Computed values

Compound & System & Functional & Result \\
\hline
saddle point for the gas-phase B(CH₃)(NH₂)₂ + NH₃ → B(NH₂)₃ + CH₄ protonolysis reaction & on the singlet potential energy surface & ωB97X-D3(BJ) & H-C distance (forming bond) 1.45 Å; MBO(H···C) for the bond being formed 0.40 \\
saddle point for the gas-phase Ta(CH₃)₃Cl₂ + PH₃ → Ta(CH₃)₂(PH₂)Cl₂ + CH₄ protonolysis reaction & on the singlet potential energy surface & ωB97X-D3(BJ) & H-C distance (forming bond) 1.57 Å; MBO(H···C) for the bond being formed 0.26 \\
transition state of the gas-phase protolysis Pt(CH3)Cp(OH)2 + H2O → PtCp(OH)3 + CH4 & on the singlet potential energy surface & ωB97X-D3(BJ) & H-C distance (forming bond) 1.33 Å; MBO(H···C) for the bond being formed 0.52 \\
pre-reactive complex for the protonolysis reaction Al(CH₃)(NH₂)Cl + NH₃ → Al(NH₂)₂Cl + CH₄ in the gas phase & 2S+1 = 1 & ωB97X-D3(BJ) & r(H–C) for the bond made in the reaction 3.32 Å; Mayer bond order for the hydrogen–carbon bond established in the course of the reaction 0.00 \\
gas-phase reaction Ni(CH₂CHCH₂)₂ + HI → Ni(CH₂CHCH₂)I + CH₃CHCH₂ & - & ωB97X-D3(BJ) & r_H–C (new bond in product 2) 1.10 Å; Mayer bond order of the new H-C bond in the second product 0.96 \\